Computed values

Compound & Symmetry & Method & Result \\
\hline
Nb2Mo2Fe3 & P6/mmm & GGA-PBE & maximum magnetic moment on an individual atom 1.30 Bohr magnetons; net magnetization 0.00 T; Fermi-level spin polarization magnitude 0.0 %; energy change from FM to the most stable non-FM ordering -2 meV per magnetic atom \\
NaMn3O4 & I-4 & r²SCAN+U & maximum magnetic moment on an individual atom 3.99 Bohr magnetons; net magnetization 0.00 T \\